Computed values

At the DFT (PBEsol) level, CdMnSeTe (space group R3m) (remark: not the ground state) shows an elastic stiffness coefficient c44 of 11.75 GPa and a largest local magnetic moment (spin contribution) of 4.197 μ_B.

According to SevenNet-l3i5 (machine-learned potential), MgInAlO4 (space group R3m) has an elastic stiffness coefficient c44 of 64.11 GPa, a ν_VRH of 0.321, a polycrystalline longitudinal sound velocity of 7.016 km/s, a polycrystalline shear wave velocity of 3.604 km/s and a Debye temperature (elastic) of 531.8 K.

According to Stillinger-Weber (force field), trigonal HgSe₂Zn (space group P3m1) has an elastic stiffness coefficient c44 of 17.42 GPa, a ν_VRH of 0.331, a polycrystalline longitudinal sound velocity of 3.573 km/s, a polycrystalline shear wave velocity of 1.797 km/s and a Debye temperature (elastic) of 204.5 K.

According to SevenNet-0 (machine-learned potential), rhombohedral CHf₂O (space group R3̄m) has an elastic stiffness coefficient c44 of 75.25 GPa.

At the PET-OMat-S (machine-learned potential) level, rhombohedral Ge₄N₈SiSn (space group R3m) shows an elastic stiffness coefficient c44 of 140.7 GPa, a maximum zone-centre phonon frequency ω_max of the modelled cell of 788.4 cm^-1, a mixing enthalpy with respect to R3m Ge₂SiN₄ and R3m Ge₂SnN₄ of 53.28 meV/atom, a ν_VRH of 0.204, a Vickers hardness (empirical model) of 23.21 GPa and a polycrystalline longitudinal sound velocity of 8.155 km/s.

At the PET-OMat-S (machine-learned potential) level, InGaAlN3 (space group P3m1) shows an elastic stiffness coefficient c44 of 72.19 GPa.

At the PET-OMAD-S (machine-learned potential) level, HfZr2N3 (space group P-3m1) shows an elastic stiffness coefficient c44 of 186.8 GPa, a ν_VRH of 0.262, a polycrystalline longitudinal sound velocity of 6.773 km/s, a polycrystalline shear wave velocity of 3.845 km/s and a Debye temperature (elastic) of 561.5 K.

According to SevenNet-0 (machine-learned potential), Lu3ScGa2Al2O12 (space group R3) has an elastic stiffness coefficient c44 of 74.71 GPa and a maximum zone-centre phonon frequency ω_max of the modelled cell of 674.3 cm^-1.

According to PET-OMat-S (machine-learned potential), CoNiCu (space group P3m1) has an elastic stiffness coefficient c44 of 62.74 GPa, a ν_VRH of 0.313, a polycrystalline longitudinal sound velocity of 5.553 km/s, a polycrystalline shear wave velocity of 2.895 km/s and a Debye temperature (elastic) of 431.9 K.

According to PET-OMAD-S (machine-learned potential), tetragonal AgCuIn₄ (space group I422) has an elastic stiffness coefficient c44 of 11.89 GPa.

At the MACE-MPA-0+D3(BJ) (machine-learned potential) level, trigonal AlCu₂InO₄ (space group P3̄m1) shows an elastic stiffness coefficient c44 of 20.01 GPa, a ν_VRH of 0.360, a polycrystalline longitudinal sound velocity of 5.790 km/s, a polycrystalline shear wave velocity of 2.707 km/s and a Debye temperature (elastic) of 396.9 K.

At the MEAM (force field) level, trigonal Al₂Co (space group P3̄m1) (remark: doubtful: it relaxed to a cell whose proportions differ from the given one's by over 8%) shows an elastic stiffness coefficient c44 of 93.47 GPa.

At the DFT (PBEsol) level, ScGaO3 (space group R3c) shows an elastic stiffness coefficient c44 of 74.52 GPa, a ν_VRH of 0.318, a polycrystalline longitudinal sound velocity of 7.554 km/s, a polycrystalline shear wave velocity of 3.903 km/s and a Debye temperature (elastic) of 592.8 K.

At the PET-MAD-S 1.6 (machine-learned potential) level, tetragonal AgI₆Rb₂Sb (space group P4/mmm) shows an elastic stiffness coefficient c44 of 3.94 GPa, a maximum zone-centre phonon frequency ω_max of the modelled cell of 124.2 cm^-1, a ν_VRH of 0.325, a polycrystalline longitudinal sound velocity of 2.494 km/s, a polycrystalline shear wave velocity of 1.271 km/s and a Debye temperature (elastic) of 120.5 K.

At the PET-OMat-S (machine-learned potential) level, rhombohedral MgS₅Zn₄ (space group R3m) shows an elastic stiffness coefficient c44 of 24.29 GPa.

According to PET-OMAD-S+D3(BJ) (machine-learned potential), InGaSe2 (space group R3m) has an elastic stiffness coefficient c44 of 15.03 GPa.

According to PET-OMat-S (machine-learned potential), tetragonal S₄TeZn₅ (space group I4̄m2) has an elastic stiffness coefficient c44 of 37.96 GPa.

According to DFT (PBEsol), NaNbO3 (space group R3c) has an elastic stiffness coefficient c44 of 42.59 GPa, a ν_VRH of 0.300, a polycrystalline longitudinal sound velocity of 6.446 km/s, a polycrystalline shear wave velocity of 3.446 km/s and a Debye temperature (elastic) of 501.8 K.

According to PET-MAD-S 1.6 (machine-learned potential), tetragonal Pt₄Ru (space group I4/mmm) has an elastic stiffness coefficient c44 of 67.33 GPa.

At the PET-MAD-S 1.6 (machine-learned potential) level, tetragonal Ag₂CdLi (space group P4/mmm) shows an elastic stiffness coefficient c44 of 42.97 GPa and a ν_VRH of 0.358.

According to PET-OMat-S (machine-learned potential), rhombohedral Al₂As₅Ga₂In (space group R3m) has an elastic stiffness coefficient c44 of 30.76 GPa.

According to MACE-MPA-0+D3(BJ) (machine-learned potential), In2Ga2Te3S (space group R3m) has an elastic stiffness coefficient c44 of 12.79 GPa, a maximum zone-centre phonon frequency ω_max of the modelled cell of 240.4 cm^-1 and a ν_VRH of 0.250.

According to SevenNet-0 (machine-learned potential), rhombohedral C₅Hf₄Zr (space group R3̄m) has an elastic stiffness coefficient c44 of 180.8 GPa and a ν_VRH of 0.250.

According to PET-OMat-S (machine-learned potential), tetragonal Co₂FeNi₂ (space group I4/mmm) has an elastic stiffness coefficient c44 of 89.21 GPa, a ν_VRH of 0.335, a polycrystalline longitudinal sound velocity of 5.490 km/s, a polycrystalline shear wave velocity of 2.736 km/s and a Debye temperature (elastic) of 410.9 K.